[r2SCAN molecular dynamics] Cl/Al(111) at a coverage of 1.2 atoms/nm², recoil ejection of Cl from the surface, 0.83 nm² slab at 0 K, outermost Cl with 1 bond to substrate Al, launched at 4.799 eV along the outward normal, single run (remark: the fragment may still share charge with the slab where its flight was stopped): peak restoring force on Cl = 1.93 eV/Å, chlorine height increase Δh at peak force = 0.60 Å, polar ejection angle θ as the Cl clears the surface = 0 deg, lateral KE of the ejected Cl as it comes clear = 0.00 eV, slab kinetic energy as the Cl atom clears the surface = 0.08 eV, max atomic displacement (slab atoms, at the time of Cl escape) = 0.97 Å
[r2SCAN molecular dynamics] reconstructed bare m-HfO2 (001), with O swapped for 2 Cl at 0.9 nm⁻², recoil ejection of Cl from the surface, 1.06 nm² slab at 0 K, outermost Cl with 1 bond to substrate Hf, launched at 6.837 eV along the outward normal, single run (remark: the fragment may still share charge with the slab where its flight was stopped): peak restoring force on Cl = 2.41 eV/Å, chlorine height increase Δh at peak force = 0.79 Å, polar ejection angle θ as the Cl clears the surface = 17 deg, lateral KE of the ejected Cl as it comes clear = 0.16 eV, slab kinetic energy as the Cl atom clears the surface = 0.18 eV, max atomic displacement (slab atoms, at the time of Cl escape) = 0.49 Å